DFT results

VRuRhZn (F-43m) by r²SCAN → a-axis lattice constant 5.961 Å, density ρ 10.05 g/cm3, ⟨dNN⟩ 2.581 Å
SrPd₂GeP (I4mm, tetragonal) by MACE-MPA-0 (machine-learned potential) → volume 19.1 Å³/atom
HfW₄VN₆ (P3m1, trigonal) by PBEsol (remark: not the ground state; doubtful) → lowest zone-center optical phonon frequency (negative if imaginary) 32.88 cm-1
FeCN₂ (R-3m, rhombohedral) by PET-OMat-S (machine-learned potential) → bulk modulus 96 GPa
HfTaO4 (I41md) by PBEsol → ΔHf -3.02 eV per atom
ScSbO4 (I41/a) by AM05 → theoretical minimum direct band gap 2.761 eV
ordered Mg₀.₅Zn₀.₅O (P-4m2, tetragonal), under 20 GPa pressure by r²SCAN → density ρ 5.156 g/cm3, ⟨dNN⟩ 1.919 Å, d_min(O–first shell) 1.915 Å, largest O–ligand distance in the first coordination shell 1.930 Å, volume change -17.04 %
AgAlGeSe₄ (I-4, tetragonal) by PBEsol0 → theoretical minimum direct band gap 3.053 eV
TiNiCuAl (F-43m, cubic), ε_biax = -0.5% in the (001) plane by r2SCAN+rVV10 → theoretical bandgap 0.00 eV
Ta₁₀VCr (C2/m, monoclinic) by r2SCAN+rVV10 → volume 17.0 Å³/atom
MgZnS2 (R3m), -4.5% biaxial strain in the (0001) plane by HSE06 → theoretical bandgap 3.71 eV
SrZnSO₅ (C2/c, monoclinic) by r2SCAN+D3(BJ)-ATM → ΔHf -1.64 eV per atom
NaAlSnTe₄ (I-4, tetragonal) by PET-OMat-S (machine-learned potential) → bulk modulus 14 GPa
InAl₃P₂As₂ (Cmm2, orthorhombic), in the InAl₃P₂Sb₂ lattice by r²SCAN → theoretical bandgap 1.42 eV
Al₆P₅As (P-4m2, tetragonal) by GFN1-xTB (tight binding) → lowest zone-center optical phonon frequency (negative if imaginary) 65.40 cm-1
PbSnTeSe (P2₁/m, monoclinic) by PBEsol (remark: without LO-TO splitting) → highest optical phonon frequency at Γ 122 cm-1
AuInSn (Ima2, orthorhombic) by HSE06 → lowest zone-center optical phonon frequency (negative if imaginary) 15.85 cm-1
Cs₂SnH₆ (P-3m1, trigonal) by HSE06 → theoretical bandgap 2.53 eV
ScTaO₄ (I4₁/amd, tetragonal) by r2SCAN0 → theoretical bandgap 6.74 eV
ZrVCSi (P-3m1) by PBEsol → N(E) within ~0.2 eV of EF 0.405 states/eV per atom, Hill shear modulus 117.0 GPa, E_VRH 289.2 GPa, C11 304.8 GPa, C12 99.94 GPa, C13 130.3 GPa
AlNbO₄ (I-4m2, tetragonal), initially I-4m2 by PBEsol → low-frequency dielectric constant 23.0 [experimental value: AlNbO4 (C2/m): static permittivity 12 (ceramic, at microwave frequency)]
PbGeO₄ (P-42₁m, tetragonal) by r²SCAN → ΔHf -1.31 eV per atom
Ba₃Ta₂O₈ (R-3m, rhombohedral) by r2SCAN+rVV10 → volume 17.2 Å³/atom
MnRu₃Sn₈ (P422, tetragonal) by PBEsol → theoretical bandgap 0.00 eV
Ti₆C₃N₂ (C2/m, monoclinic) by PBEsol → N(E) within ~0.4 eV of EF 0.347 states/eV per atom, Hill shear modulus 171.4 GPa, E_VRH 412.5 GPa, Poisson's ratio (Hill) 0.203, longitudinal sound speed in the polycrystalline material 9.566 km s⁻¹, shear sound speed (polycrystalline) 5.836 km s⁻¹
1T-Gd2CCl2 (P-3m1) by LDA → magnetic moment per atom 2.80 Bohr magnetons per atom
AuCN (R3m, rhombohedral) by revM06 → theoretical bandgap 6.11 eV
Au₅Cu₄ (I4/mmm, tetragonal) by HSE06 (remark: doubtful: it relaxed to a cell whose proportions differ from the given one's by over 8%) → ΔHf -0.06 eV per atom
Ca₂AlGaSb₂O₁₀ (C2, monoclinic) by r²SCAN → me* 0.39 m_0
AgAuSn₈ (C222, orthorhombic) by BEEF-vdW → N(E) within ~0.2 eV of EF 0.489 states/eV per atom
Ca₄BiSe₂I (I4/mmm, tetragonal) by MS-PBEl → volume 31.4 Å³/atom
LiNaAlGaS₄ (I-4, tetragonal) by PBEsol → shear sound speed (polycrystalline) 2.458 km s⁻¹, Debye temperature ΘD from the average sound velocity 296.4 K